First-principles data

compound & symmetry & method & result \\
\hline
RaSrBiI & R3m & r2SCAN+rVV10 & field gradient Vzz (Ra) 6.70 ×10²¹ V/m²; field gradient's asymmetry (Ra) 0.00; field gradient Vzz (Sr) 3.79 ×10²¹ V/m²; field gradient's asymmetry (Sr) 0.00; quadrupole coupling size (Sr) 28.0 MHz; highest NQR line (Sr) 4.66 MHz \\
RbSO2F & No. 11 & r2SCAN & field gradient Vzz (Rb) -2.21 ×10²¹ V/m²; field gradient's asymmetry (Rb) 0.30; quadrupole coupling size (Rb) 7.14 MHz; highest NQR line (Rb) 3.62 MHz; field gradient Vzz (S) -21.4 ×10²¹ V/m²; field gradient's asymmetry (S) 0.75 \\
TiNbZnSn & No. 47 & r2SCAN & field gradient Vzz (Ti) 3.91 ×10²¹ V/m²; field gradient's asymmetry (Ti) 0.61; quadrupole coupling size (Ti) 23.3 MHz; highest NQR line (Ti) 4.80 MHz; field gradient Vzz (Nb) -5.36 ×10²¹ V/m²; field gradient's asymmetry (Nb) 0.87 \\
Ca2CdSnCl8 & P2/m & r2SCAN+rVV10 & field gradient Vzz (Ca) -0.76 ×10²¹ V/m²; field gradient's asymmetry (Ca) 0.76; quadrupole coupling size (Ca) 0.752 MHz; highest NQR line (Ca) 0.151 MHz; field gradient Vzz (Cd) 1.83 ×10²¹ V/m²; field gradient's asymmetry (Cd) 0.88 \\
K4V2O5S2 & No. 12 & r2SCAN & field gradient Vzz (V) -3.42 ×10²¹ V/m²; field gradient's asymmetry (V) 0.39; quadrupole coupling size (V) 4.31 MHz; highest NQR line (V) 0.908 MHz; field gradient Vzz (S) -4.50 ×10²¹ V/m²; field gradient's asymmetry (S) 0.78 \\
UCrC2 & No. 62 & r2SCAN & field gradient Vzz (Cr) 2.48 ×10²¹ V/m²; field gradient's asymmetry (Cr) 0.90; quadrupole coupling size (Cr) 8.99 MHz; highest NQR line (Cr) 5.07 MHz \\
Tl3Ca2NpSe6 & C2/m & r2SCAN+rVV10 & field gradient Vzz (Ca) 0.59 ×10²¹ V/m²; field gradient's asymmetry (Ca) 0.46; quadrupole coupling size (Ca) 0.586 MHz; highest NQR line (Ca) 0.123 MHz \\
SrCa2RhO5 & No. 71 & r2SCAN & field gradient Vzz (Sr) 4.36 ×10²¹ V/m²; field gradient's asymmetry (Sr) 0.77; quadrupole coupling size (Sr) 32.1 MHz; highest NQR line (Sr) 5.09 MHz; field gradient Vzz (Ca) 1.80 ×10²¹ V/m²; field gradient's asymmetry (Ca) 0.93 \\
Ni9GaSi2 & P4/mmm & r2SCAN & field gradient Vzz (Ga) 0.64 ×10²¹ V/m²; field gradient's asymmetry (Ga) 0.00; quadrupole coupling size (Ga) 2.66 MHz; highest NQR line (Ga) 1.33 MHz; field gradient Vzz (Si) -0.16 ×10²¹ V/m²; field gradient's asymmetry (Si) 0.00 \\
Sr6AsP3 & No. 14 & r2SCAN+rVV10 & field gradient Vzz (As) 6.75 ×10²¹ V/m²; field gradient's asymmetry (As) 0.66; quadrupole coupling size (As) 50.8 MHz; highest NQR line (As) 27.2 MHz \\
La2Y2Pt3 & No. 199 & r2SCAN & field gradient Vzz (La) -6.81 ×10²¹ V/m²; field gradient's asymmetry (La) 0.00; quadrupole coupling size (La) 33.9 MHz; highest NQR line (La) 7.27 MHz; field gradient Vzz (Y) -0.45 ×10²¹ V/m²; field gradient's asymmetry (Y) 0.00 \\
Mg2Pt5Cu & No. 139 & r2SCAN & field gradient Vzz (Mg) 0.68 ×10²¹ V/m²; field gradient's asymmetry (Mg) 0.44; quadrupole coupling size (Mg) 3.26 MHz; highest NQR line (Mg) 0.945 MHz; field gradient Vzz (Cu) -2.07 ×10²¹ V/m²; field gradient's asymmetry (Cu) 0.00 \\
EuAg2GeSe4 & No. 23 & r2SCAN+rVV10 & field gradient Vzz (Ag) -10.4 ×10²¹ V/m²; field gradient's asymmetry (Ag) 1; field gradient Vzz (Eu) -5.70 ×10²¹ V/m²; field gradient's asymmetry (Eu) 0.08; quadrupole coupling size (Eu) 124 MHz; highest NQR line (Eu) 37.3 MHz \\
La2Re3B7 & No. 54 & r2SCAN & field gradient Vzz (La) -16.9 ×10²¹ V/m²; field gradient's asymmetry (La) 0.81; quadrupole coupling size (La) 84.3 MHz; highest NQR line (La) 16.8 MHz \\
Sr2Pd3SnGe4 & No. 115 & r2SCAN & field gradient Vzz (Sr) 3.10 ×10²¹ V/m²; field gradient's asymmetry (Sr) 0.51; quadrupole coupling size (Sr) 22.8 MHz; highest NQR line (Sr) 3.72 MHz; field gradient Vzz (Sn) -9.84 ×10²¹ V/m²; field gradient's asymmetry (Sn) 0.00 \\
MgGa3 & No. 25 & r2SCAN & field gradient Vzz (Mg) -0.24 ×10²¹ V/m²; field gradient's asymmetry (Mg) 0.84; quadrupole coupling size (Mg) 1.14 MHz; highest NQR line (Mg) 0.311 MHz \\
Tl2CdSnSe4 & No. 121 & r2SCAN+rVV10 & field gradient Vzz (Tl) -5.31 ×10²¹ V/m²; field gradient's asymmetry (Tl) 0.22; field gradient Vzz (Cd) -4.63 ×10²¹ V/m²; field gradient's asymmetry (Cd) 0.00; field gradient Vzz (Sn) -1.83 ×10²¹ V/m²; field gradient's asymmetry (Sn) 0.00 \\
LaRhAl4Si2 & No. 123 & r2SCAN & field gradient Vzz (Al) 3.14 ×10²¹ V/m²; field gradient's asymmetry (Al) 0.80; quadrupole coupling size (Al) 11.1 MHz; highest NQR line (Al) 3.04 MHz; field gradient Vzz (Si) 0.66 ×10²¹ V/m²; field gradient's asymmetry (Si) 0.00 \\
ScAuP2 & No. 129 & r2SCAN & field gradient Vzz (Sc) 1.77 ×10²¹ V/m²; field gradient's asymmetry (Sc) 0.00; quadrupole coupling size (Sc) 9.41 MHz; highest NQR line (Sc) 2.02 MHz \\
VRh2Cu & No. 123 & r2SCAN & field gradient Vzz (V) -0.87 ×10²¹ V/m²; field gradient's asymmetry (V) 0.00; quadrupole coupling size (V) 1.10 MHz; highest NQR line (V) 0.235 MHz; field gradient Vzz (Rh) -5.49 ×10²¹ V/m²; field gradient's asymmetry (Rh) 0.54 \\
LiNdGe & P-62m & r2SCAN & field gradient Vzz (Li) 0.05 ×10²¹ V/m²; field gradient's asymmetry (Li) 0.50; quadrupole coupling size (Li) 0.049 MHz; highest NQR line (Li) 0.026 MHz \\
NaPb2GaO6 & R3 & r2SCAN & field gradient Vzz (Na) 0.74 ×10²¹ V/m²; field gradient's asymmetry (Na) 0.00; quadrupole coupling size (Na) 1.87 MHz; highest NQR line (Na) 0.934 MHz; field gradient Vzz (Ga) 0.86 ×10²¹ V/m²; field gradient's asymmetry (Ga) 0.00 \\
RhPTe & No. 61 & r2SCAN & field gradient Vzz (Rh) -3.10 ×10²¹ V/m²; field gradient's asymmetry (Rh) 0.70; field gradient Vzz (P) 8.12 ×10²¹ V/m²; field gradient's asymmetry (P) 0.05; field gradient Vzz (Te) 21.7 ×10²¹ V/m²; field gradient's asymmetry (Te) 0.37 \\
CaAgSn2 & No. 123 & r2SCAN & field gradient Vzz (Ca) 0.24 ×10²¹ V/m²; field gradient's asymmetry (Ca) 0.00; quadrupole coupling size (Ca) 0.232 MHz; highest NQR line (Ca) 0.050 MHz; field gradient Vzz (Ag) -1.33 ×10²¹ V/m²; field gradient's asymmetry (Ag) 0.00 \\
Cr(OH)F & P212121 & r2SCAN+U & field gradient Vzz (Cr) -4.09 ×10²¹ V/m²; field gradient's asymmetry (Cr) 0.15; quadrupole coupling size (Cr) 14.8 MHz; highest NQR line (Cr) 7.45 MHz; field gradient Vzz (O) 7.93 ×10²¹ V/m²; field gradient's asymmetry (O) 0.30 \\
PuVF6 & No. 12 & r2SCAN+U & field gradient Vzz (V) 8.19 ×10²¹ V/m²; field gradient's asymmetry (V) 0.18; quadrupole coupling size (V) 10.3 MHz; highest NQR line (V) 2.20 MHz \\
La3MgN & Pm-3m & r2SCAN+rVV10 & field gradient Vzz (La) -28.5 ×10²¹ V/m²; field gradient's asymmetry (La) 0.00; quadrupole coupling size (La) 142 MHz; highest NQR line (La) 30.4 MHz; field gradient Vzz (Mg) 0.00 ×10²¹ V/m²; field gradient Vzz (N) 0.00 ×10²¹ V/m² \\
K3As & No. 194 & r2SCAN+rVV10 & field gradient Vzz (As) 1.97 ×10²¹ V/m²; field gradient's asymmetry (As) 0.00; quadrupole coupling size (As) 14.8 MHz; highest NQR line (As) 7.41 MHz \\
MnPtRhO6 & No. 163 & r2SCAN & field gradient Vzz (O) -12.3 ×10²¹ V/m²; field gradient's asymmetry (O) 0.46; quadrupole coupling size (O) 7.64 MHz; highest NQR line (O) 2.21 MHz \\
Ca2Au3Ga4Al & P-4m2 & r2SCAN & field gradient Vzz (Ca) 1.63 ×10²¹ V/m²; field gradient's asymmetry (Ca) 0.05; quadrupole coupling size (Ca) 1.61 MHz; highest NQR line (Ca) 0.345 MHz; field gradient Vzz (Al) -1.42 ×10²¹ V/m²; field gradient's asymmetry (Al) 0.00 \\
TiRh6In5 & Cmmm & r2SCAN & field gradient Vzz (Ti) -0.29 ×10²¹ V/m²; field gradient's asymmetry (Ti) 0.94; quadrupole coupling size (Ti) 1.73 MHz; highest NQR line (Ti) 0.335 MHz \\
Cs3RbCd2Cl8 & P-3m1 & r2SCAN+rVV10 & field gradient Vzz (Rb) -4.62 ×10²¹ V/m²; field gradient's asymmetry (Rb) 0.00; quadrupole coupling size (Rb) 14.9 MHz; highest NQR line (Rb) 7.45 MHz; field gradient Vzz (Cd) -7.80 ×10²¹ V/m²; field gradient's asymmetry (Cd) 0.00 \\